Formula; System; Theory; Remark; Result
unsupported (001) nanosheet comprising 8 cationic layers of orthorhombic Pbcn-Hf0.5Zr0.5O2; Miller indices referred to a 5.0 × 5.7 × 5.2 Å cell, alternating Hf and Zr planes, clean surface; r2SCAN+rVV10; not checked against measurements; "mean cation–O bond length for 2-coordinate O at the surface 1.97 Å; average q_Bader of surface O bound to 2 cations -1.26 e; mean cation–O bond length for 3-coordinate O at the surface 2.15 Å; average q_Bader of surface O bound to 3 cations -1.37 e"
free-standing HfO2 slab (parent phase: tetragonal P42/nmc, orientation: (001), cation layers: 6); Miller indices referred to a 3.6 × 3.6 × 5.2 Å cell, under -1.5% biaxial strain, clean surfaces; r2SCAN+rVV10; not checked against measurements; "mean cation–O bond length for 2-coordinate O at the surface 2.00 Å; average q_Bader of surface O bound to 2 cations -1.26 e; mean cation–O bond length for 4-coordinate O at the surface 2.22 Å; average q_Bader of surface O bound to 4 cations -1.32 e"
unsupported (111) nanosheet comprising 5 cationic layers of orthorhombic Pbcn-ZrO2; reference cell for hkl: 5.0 × 5.6 × 5.2 Å, adsorbate loading per face: 4 H2O per 48 Å²; r2SCAN+rVV10; "not checked against measurements; the Pbcn crystal isn't quite a minimum"; "mean cation–O bond length for 2-coordinate O at the surface 1.99 Å; average q_Bader of surface O bound to 2 cations -1.27 e; mean cation–O bond length for 3-coordinate O at the surface 2.12 Å; average q_Bader of surface O bound to 3 cations -1.35 e; ⟨M–OH⟩ bond length for surface OH on 1 metal center 2.08 Å; average Bader charge per surface OH with 1 cation neighbor -0.68 e"